| crystal | symmetry | system | theory | remark | result |
|---|---|---|---|---|---|
| AlLaZn | P4/nmm | - | OFR2 | - | average DOS within approximately ±0.4 eV of the Fermi level 0.785 states/eV per atom |
| Hf2Mo4CN5 | C2 | neutral Mo-on-Hf antisite, 36-atom cell | HSE06 | - | average DOS within approximately ±0.4 eV of the Fermi level 0.271 states/eV per atom |
| CaMg<sub>4</sub>Rh | Pmma | silver atom occupying a magnesium lattice site (6-fold site), 1 of 16 replaced | LDA | - | average DOS within approximately ±0.4 eV of the Fermi level 0.491 states/eV per atom |
| Ag<sub>3</sub>Au<sub>3</sub>In<sub>2</sub> | P3m1 | neutral silver on the indium site (next to 3 Ag and 6 In), 32 atoms per supercell | r2SCAN | - | average DOS within approximately ±0.4 eV of the Fermi level 0.291 states/eV per atom |
| S<sub>5</sub>SiY<sub>6</sub> | C2/m | - | PBEsol | - | average DOS within approximately ±0.4 eV of the Fermi level 0.371 states/eV per atom; Hill shear modulus 54.63 GPa; Young's modulus E in the Hill approximation 137.4 GPa; ν<sub>H</sub> 0.258 |
| Bi<sub>4</sub>CuNi<sub>2</sub> | P2<sub>1</sub>/m | lithium atom occupying a copper lattice site, 1 of 4 replaced | WC | - | average DOS within approximately ±0.4 eV of the Fermi level 0.408 states/eV per atom |
| Ni<sub>2</sub>PdSn | P4/mmm | indium atom occupying a tin lattice site, 12.5% In-doped | HSE06 | - | average DOS within approximately ±0.4 eV of the Fermi level 0.521 states/eV per atom |
| YZn12 | C2/m | - | HISS | - | average DOS within approximately ±0.4 eV of the Fermi level 0.177 states/eV per atom |
| AlCa<sub>4</sub>Zn | P4/mmm | neutral aluminum on the calcium site (4-fold site), 24 atoms per supercell | HSE06 | - | average DOS within approximately ±0.4 eV of the Fermi level 0.546 states/eV per atom |
| OZr<sub>4</sub> | R-3 | neutral vacant zirconium site (14-fold site), 30 atoms per supercell | HSE06 | - | average DOS within approximately ±0.4 eV of the Fermi level 0.506 states/eV per atom |
| AgBaMg | I4/mmm | - | PBEsol | - | average DOS within approximately ±0.4 eV of the Fermi level 0.786 states/eV per atom |
| AlRhRuTi | F-43m | silicon atom occupying an aluminum lattice site, 1 of 8 replaced | optB88-vdW | - | average DOS within approximately ±0.4 eV of the Fermi level 0.375 states/eV per atom |
| tetragonal rutile vanadium dioxide | - | bromine atom occupying an oxygen lattice site, 1 of 16 replaced | r2SCAN+rVV10 | doubtful: the cells may differ in a second way, such as a distortion that only some of them made, so their differences needn't come from the stated change | average DOS within approximately ±0.4 eV of the Fermi level 0.229 states/eV per atom |
| D019 Co<sub>3</sub>Mo | P6<sub>3</sub>/mmc | - | r2SCAN+rVV10 | - | average DOS within approximately ±0.4 eV of the Fermi level 0.708 states/eV per atom; spin polarization near E<sub>F</sub> 1.17 %; maximum local spin moment 0.823 μ_B |
| AlGaLa | P6<sub>3</sub>/mmc | indium atom occupying an aluminum lattice site, 1 of 8 replaced | rev-vdW-DF2 | - | average DOS within approximately ±0.4 eV of the Fermi level 0.606 states/eV per atom |
| Au<sub>7</sub>In<sub>6</sub>Sb<sub>2</sub> | P-3m1 | neutral vacant gold site (site 2 of 4), 45 atoms per supercell | HSE06 | - | average DOS within approximately ±0.4 eV of the Fermi level 0.345 states/eV per atom |
| Co<sub>2</sub>LiO<sub>4</sub> spinel | - | - | BEEF-vdW | - | average DOS within approximately ±0.4 eV of the Fermi level 0.764 states/eV per atom; spin polarization near E<sub>F</sub> -57.38 %; maximum local spin moment 0.406 μ_B |
| PbO<sub>2</sub> (lead(IV) oxide) | Pnma | sulfur atom occupying an oxygen lattice site (4-fold site), 6.25% S-doped | PBEsol | doubtful: the average over energy may be far from the value at the Fermi level itself, and can even change the other way | average DOS within approximately ±0.4 eV of the Fermi level 0.270 states/eV per atom |
| HfW2 | P63/mmc | - | SCAN+rVV10 | - | average DOS within approximately ±0.4 eV of the Fermi level 0.512 states/eV per atom |
| La2Fe2GeSi | P4mm | neutral Fe-on-Ge antisite, 24-atom cell | HISS | doubtful: the cells may be in different spin or electronic states, so their differences needn't come from the stated change | average DOS within approximately ±0.4 eV of the Fermi level 0.341 states/eV per atom; total magnetic moment per cell 23.88 μ_B |
| CoRu<sub>3</sub>TaTi<sub>3</sub> | P4mm | neutral cobalt on the ruthenium site (next to 1 Co, 5 Ru and 8 Ti), 32 atoms per supercell | PBEsol | - | average DOS within approximately ±0.4 eV of the Fermi level 0.653 states/eV per atom; spin polarization near E<sub>F</sub> 12.95 %; total magnetic moment per cell 6.999 μ_B; maximum local spin moment 1.251 μ_B |
| CNNb<sub>2</sub>Zr<sub>2</sub> | P4mm | - | HISS | - | average DOS within approximately ±0.4 eV of the Fermi level 0.416 states/eV per atom |
| NpB<sub>2</sub> (neptunium diboride) | P6/mmm | - | PBEsol | - | average DOS within approximately ±0.4 eV of the Fermi level 1.036 states/eV per atom; maximum local spin moment 1.508 μ_B |
| PdRh<sub>6</sub>Ru | P4/mmm | - | LDA (VWN) | - | average DOS within approximately ±0.4 eV of the Fermi level 1.252 states/eV per atom |